* MgGeN₂ (R3̄m), [0001] axis strained by +1.6%, remaining dimensions unchanged: GGA-PBE energy relative to the unstrained cell 3.028 meV/atom, uniaxial stress, positive in tension 6.447 GPa